DFT results

formula & system & theory & nearest nonbonded approach of adsorbate Ge to surface H [Å] & largest change in d(Ge–H) from the free to the adsorbed molecule [Å] \\
\hline
adsorbed GeH₄ on 4H-SiC(0001):H with every surface Si site bearing one H & non-dissociative adsorption, θ = 1.02 nm⁻² & r2SCAN+rVV10 & 3.40 & 0.002 \\